Formula, Symmetry, Theory, Remark, Mixing energy relative to MgZr₂ and MgHf₂ in the R3̄m structure [meV per atom]
ZrHf₅Mg₃, "Cm, no. 8", DFT (LDA), doubtful: it includes the strain energy of another functional's geometry, 1.481